Calculated properties

Ba4CdO5 in I4/m, on the lattice of Ba4SrO5 / BLYP / electron band mass: 0.41 m0